DFT results

RhO(OH) (rhodium(III) oxide hydroxide) (space group Pnma, orthorhombic), NM calculation | r²SCAN+U | cell volume per atom 8.7 A^3/atom
Ca<sub>2</sub>ReAgH<sub>6</sub> (space group Fm-3m, cubic) | hybrid DFT (HSE06) | calculated energy band gap 1.89 eV
BeSiP<sub>2</sub> (space group Pca2<sub>1</sub>, orthorhombic), temperature: 300 | Boltzmann equation in r²SCAN | average κ<sub>L</sub> (r2SCAN, 300 K) 92.0 W m⁻¹ K⁻¹ | minimum over directions of the lattice thermal conductivity κ<sub>l</sub> at 300 K from r2SCAN Boltzmann transport 82.02 W m⁻¹ K⁻¹ | ratio of κ<sub>L</sub> in the most conductive direction to that in the least conductive at 300 K (Boltzmann transport, r²SCAN) 1.22 | ⟨Γ/ω⟩ (phonon BTE, r2SCAN, 300 K) 0.24 % | relative coherence contribution to the lattice thermal conductivity at 300 K (BTE, r2SCAN) 0.32 %
AlAsO<sub>4</sub> (aluminium arsenate) (space group Cmcm, orthorhombic) | DFT (r2SCAN) | B<sub>0</sub> 119 GPa; vs observed: AlAsO4 (trigonal, P3121): bulk modulus = 36 GPa